Computed values

Crystal	Space group	Functional	Interband ε2 (3 eV)	Interband ε2 (5 eV)
ScPtGa5	P4/mmm, tetragonal	r2SCAN	16	9.6